{"compound": "the aqueous cleavage of the Si-Si bond of SiF3-SiH2CH3 (a cluster model of carbon-doped silicon) by F⁻", "system": "3 further explicit waters, etchant at 1 mol/L, associative path", "method": "B3LYP-D4/C-PCM", "remark": "this method missed its lab check", "Gibbs energy rise at 25 °C (between the two points that set ωB97M-V's barrier) [kJ/mol]": 116.1}